Simulation summary

1. C (Fd-3m), Be on C's site next to Ge on C's site, charge -1, spin 1/2, about C3v symmetry, nucleus: C with 4 C at 1.53 to 1.56 Å, 3.77 Å from the atom with the most spin, mean of 3 alike: hybrid DFT (HSE06) isotropic ¹³C hyperfine coupling a 19.2 MHz, axial ¹³C hyperfine coupling b (A∥ = a + 2b) 2.95 MHz, net spin on the atom (in its Voronoi cell) 0.025 electrons, net s spin on the atom (in its PAW sphere) 0.003 electrons, net p spin on the atom (in its PAW sphere) 0.010 electrons
2. 4H-silicon carbide, pair made of Al substituting for Si and Al substituting for Si (Al_Si–Al_Si), 4H polytype, charge -1, spin 1/2, on the hexagonal site of Si and the hexagonal site of Si, about Cs symmetry, nucleus: C with 4 Si at 1.88 to 1.89 Å, 3.0 Å from the atom with the most spin, mean of 2 alike: r2SCAN on HSE06 geometries (remark: in a test radical the isotropic part was over 25% off the all-electron value) isotropic ¹³C hyperfine coupling a 2.92 MHz, axial ¹³C hyperfine coupling b (A∥ = a + 2b) 2.58 MHz